{"compound": "Zn2Y6S", "space_group": "No. 14", "method": "r²SCAN", "magnitude of CQ(S) [MHz]": 1.59, "highest ν_NQR(S) [MHz]": 0.844}
{"compound": "C6H6ClO2PSn", "space_group": "No. 2", "method": "r2SCAN+rVV10", "magnitude of CQ(Cl) [MHz]": 18.9, "highest ν_NQR(Cl) [MHz]": 9.50}
{"compound": "InCa2Cs3Cl9", "space_group": "No. 164", "method": "r2SCAN+rVV10", "magnitude of CQ(In) [MHz]": 1.22, "highest ν_NQR(In) [MHz]": 0.203}
{"compound": "WNb3Zr2", "space_group": "No. 166", "method": "r²SCAN", "magnitude of CQ(Nb) [MHz]": 33.3, "highest ν_NQR(Nb) [MHz]": 5.28, "W-site Vzz [×10²¹ V/m²]": 15.6, "EFG asymmetry parameter η at the W site": 0.00}